DFT results

When monoclinic IrNiCu3Al5 [No. 8] is calculated with PET-OMat-S (machine-learned potential), the minimum optical phonon frequency ω_min at the Γ point (imaginary modes negative) is 94.53 cm⁻¹.
When CoPdAs [P4/nmm] is calculated with LDA, the mean atomic volume is 13.1 Å³/atom.
We ran MACE-MPA-0 (machine-learned potential) on monoclinic Ti2Mo5 [No. 12] and found that its mean atomic volume is 15.8 Å³/atom.
We ran LDA (VWN) on tetragonal Sc5IrIn4 [No. 123] and found that its DOS within ~0.2 eV of EF is 0.862 states/eV per atom.
When Y4Hf3Zr3O18 [Cm] is calculated with MS2, the calculated VBM–CBM gap is 3.19 eV.
When InGeP [P63mc] (-3% biaxial strain in the (11-20) plane) is calculated with LDA, the DOS within ~0.2 eV of EF is 0.368 states/eV per atom.
When tetragonal SrAg3Ga [No. 107] (using the SrZn3Ga cell parameters) is calculated with WC, the DOS within ~0.2 eV of EF is 0.449 states/eV per atom.
We ran r2SCAN+rVV10 on rhombohedral Al5PSb4 [No. 160] ((0001) plane strained biaxially by +1.5%, remaining dimensions unchanged) and found that its harmonic mean of the directional hole effective masses is 0.219 m_e.
We ran r2SCAN on tetragonal Co4Ga [No. 87] and found that its calculated VBM–CBM gap is 0.00 eV.
When X2-Sc2SiO5 [No. 15] ((001) in-plane biaxial strain of +0.75%) is calculated with PBEsol, the strain energy is 0.957 meV/atom and the mean biaxial stress (tension positive) is 1.821 GPa.
When monoclinic SrCaV2O7 [No. 5] is calculated with PET-OMAD-S (machine-learned potential), the mean atomic volume is 15.3 Å³/atom.
We ran PBEsol on rhombohedral ZnInAsS [No. 160] (using the CdInAsS cell parameters) and found that its avg. NN distance rNN is 2.544 Å and its mean Zn-site bond distance (CN = 4) is 2.548 Å.